r2SCAN gives a Ge dangling bond (backed by two Ge and one O) near the interface of GeO2 on Ge(001) (0.8 Å into the Ge from interface 1) (remark: one site in one model; one charge is only metastable; the same calculation in HSE06 failed its lab check on Si and SiC) a transition level above valence band of Ge (+1/0) of -0.25 eV.